DFT results

compound	system	theory	remark	integrated IR absorption intensity per cell, summed over both in-plane polarisations [km/mol]
SiO2(101) (α-cristobalite, 4.9 single silanols/nm²)	band of the O-H stretch of weakly hydrogen-bonded OH bonded to Si (the lower in wavenumber of 2 such; one mode per cell) at the reacting site before the step O-H* + Ru(EtCp)(dmpd) → O-Ru(EtCp)* + Hdmpd (dmpd = 2,4-dimethylpentadienyl), cell covering 1.6 square nanometres	DFT-PBEsol	not checked against measurements; rough, from few k-points	540